Compound; Space group; System; Functional; Result
(110) NbP surface; I41md; 4.7 Å film; LDA; work function φ 4.96 eV
K2Pb3C3O9F2; P63/mmc; 2D sheet, 2 layers; MACE-MPA-0+D3(BJ) (machine-learned potential); energy of cleavage 0.40 J m-2
Ge3N4; I-43d; neutral germanium self-interstitial, 28-atom cell, N-rich; MACE-MPA-0 (machine-learned potential); E_f 7.00 eV
(11-20) CsAsF6 surface; R-3; 11.1 Å film; PET-OMAD-S (machine-learned potential); surface energy γ 0.07 J m-2
FeCo2; P-3m1; -; PBE+D2; "density of electronic states g(E) within roughly 0.2 eV on either side of the Fermi level 0.975 states/eV per atom; mean magnitude of the group velocity on the Fermi surface 3.119 10⁵ m/s; spin polarization near the Fermi level -59.14 %; largest single-site spin moment (m_max) 2.417 μ_B"
cubic SrTiO3; Pm-3m; Pb substituting for Sr, 1 in 8; GGA-PBE; ΔE_sub 4.31 eV
Heusler MnNi2Sb; Fm-3m; -; WC; calculated band gap 0.00 eV
ordered Sn0.25Ge0.75Sb; P-3m1; -; GGA-PBE; formation energy per atom 0.14 eV per atom